| Crystal | Case | Method | Remark | E_ads of the molecule (negative = bound) [eV] |
|---|---|---|---|---|
| pristine W(110) | HfCl4 adsorbed on a full inhibitor layer of 1,2-ethanedithiol (bound by ethanedithiol → C2H4* + 2 S* + H2; 2.0 per nm²), less one molecule per cell,, 1.48 nm² of surface per supercell | rev-vdW-DF2//r2SCAN+rVV10 | not checked against measurements | -1.95 |
| TiN(111):F (one F in each N site of the next layer to grow) | tricarbonyl(trimethylenemethane)ruthenium adsorbed, 0.93 nm² of surface per supercell | rev-vdW-DF2//r2SCAN+rVV10 | not checked against measurements | -0.31 |
| amorphous HfO2 with 6.7 OH per nm² | dimethylbis(methylcyclopentadienyl)hafnium adsorbed, 1.19 nm² cell | ωB97M-V//r2SCAN+rVV10 | not checked against measurements; crowded by its periodic images; one patch of a glass that a learned potential made | -1.56 |
| amorphous TiO2 surface with an OH density of 4.1 nm⁻² | bis(ethylcyclopentadienyl)ruthenium adsorbed on a full inhibitor layer of ethanol (bound by EtOH + OH* → C2H5O* + H2O; 4.1 per nm²), less one molecule per cell,, 1.46 nm² of surface per supercell | rev-vdW-DF2//r2SCAN+rVV10 | not checked against measurements; one patch of a glass that a learned potential made | -0.68 |
| pristine Ru(0001) | tetraisopropoxohafnium adsorbed, 1.57 nm² of surface per supercell | optB88-vdW//r2SCAN+rVV10 | not checked against measurements | -2.90 |
| OH-terminated a-WO3 (4.1 OH/nm²) as a model for tungsten native oxide | bis(ethylcyclopentadienyl)ruthenium adsorbed on a full inhibitor layer of acetic acid (bound by AcOH + OH* → C2H3O2* + H2O; 3.4 per nm²), 1.46 nm² of surface per supercell | optB88-vdW//r2SCAN+rVV10 | not checked against measurements; may be too low, as electrons probably enter the slab's coarsely sampled conduction band; one patch of a glass that a learned potential made | -1.18 |
| bare Mo(110) | bis(ethylcyclopentadienyl)ruthenium adsorbed on a full inhibitor layer of butanal (bound by butanal → C4H7O* + ½ H2; 5.9 per nm²), less one molecule per cell,, 1.54 nm² cell | rev-vdW-DF2//r2SCAN+rVV10 | not checked against measurements | -0.61 |
| methylated amorphous SiO2 as a model for SiOCH, with 2.8 Si–CH3 nm⁻² and 1.4 OH nm⁻² | hexamethyldisilazane adsorbed, 1.45 nm² of surface per supercell | rev-vdW-DF2//r2SCAN+rVV10 | not checked against measurements; one patch of a glass that a learned potential made; the slab may have a lower form | -0.95 |
| amorphous Al2O3 surface with an OH density of 7.2 nm⁻² | MoCl5 adsorbed on a full inhibitor layer of methanethiol (bound by MeSH + OH* → CH3S* + H2O; 4.5 per nm²), 1.11 nm² of surface per supercell | optB88-vdW//r2SCAN+rVV10 | not checked against measurements; one patch of a glass that a learned potential made; the slab has a lower form | -1.64 |
| amorphous Si3N4 surface with 4.3 NH2 nm⁻² and 4.3 NH nm⁻² | trichloro(cyclopentadienyl)hafnium adsorbed on a full inhibitor layer of acetylacetone (enol) (bound by Hacac + NH2* → C5H7O2* + NH3; 3.4 per nm²), less one molecule per cell,, 1.16 nm² of surface per supercell | rev-vdW-DF2//r2SCAN+rVV10 | not checked against measurements; one patch of a glass that a learned potential made; the slab has a lower form | -0.92 |
| hydroxylated monoclinic ZrO2(-111), with 4.5 bridging OH per nm² | H2 adsorbed on a full inhibitor layer of butylphosphonic acid (bound by BuPO3H2 + OH* → PC4H10O3* + H2O; 4.5 per nm²), 1.33 nm² cell | optB88-vdW//r2SCAN+rVV10 | r2SCAN+rVV10 missed its lab check on layers' densities and losses; the reference surface relaxed to a lower form | -0.10 |
| p(2×2) asymmetric-dimer structure of clean Si(100) | BCl3 adsorbed, 1.18 nm² of surface per supercell | optB88-vdW//r2SCAN+rVV10 | not checked against measurements | -1.11 |
| bare C54-TiSi2(001) | bis(2,4-dimethylpentadienyl)ruthenium adsorbed, 1.57 nm² cell | optB88-vdW//r2SCAN+rVV10 | not checked against measurements; crowded by its periodic images; includes a rearrangement of the surface; the adsorbed molecule has a nearly broken bond; the slab has a lower form | -3.57 |
| bare Pt(111) | MoO2Br2 adsorbed, 1.07 nm² cell | RPBE//r2SCAN+rVV10 | not checked against measurements; its electronic state is in doubt; the adsorbed molecule has a nearly broken bond | 0.15 |
| pristine Cu(111) | H2O adsorbed on a full inhibitor layer of iodoethane (bound by EtI → C2H5* + I*; 2.7 per nm²), 1.48 nm² of surface per supercell | r2SCAN+rVV10 | this method missed its lab check on layers' densities and losses | -0.17 |
| unpassivated, adsorbate-free p(2x2) Si0.5Ge0.5(100) with buckled surface dimers | BCl3 adsorbed, 1.22 nm² of surface per supercell | optB88-vdW//r2SCAN+rVV10 | not checked against measurements; one random arrangement of the alloy | -0.50 |
| Cu2O(100) slab with 5.6 bridge-bonded OH per nm² (native Cu oxide model) | H2O adsorbed on a full inhibitor layer of butylphosphonic acid (bound by BuPO3H2 + OH* → PC4H10O3* + H2O; 5.6 per nm²), 1.43 nm² of surface per supercell | optB88-vdW//r2SCAN+rVV10 | r2SCAN+rVV10 missed its lab check on layers' densities and losses | -0.16 |